Computed values

* polar orthorhombic (Pca21) ZrO<sub>2</sub> with Ce on 6.25% of the cation sites, -3% biaxial strain relative to the polar phase's (111) plane, lowest-energy orientation for this phase, one Zr<sub>30</sub>Ce<sub>2</sub>O<sub>64</sub> SQS cell: GGA-PBEsol (remark: not checked against measurements) energy relative to the polar o-phase (Pca2_1) film -0.7 meV per formula unit
* polar orthorhombic (Pca21) HfO<sub>2</sub> with Ba on 3.12% of the cation sites and compensating vacancies on 1.56% of the O sites, -2% biaxial strain relative to the polar phase's (001) plane, lowest-energy orientation for this phase, one Hf<sub>31</sub>BaO<sub>63</sub> SQS cell: GGA-PBEsol (remark: not checked against measurements) energy relative to the polar o-phase (Pca2_1) film -22.4 meV per formula unit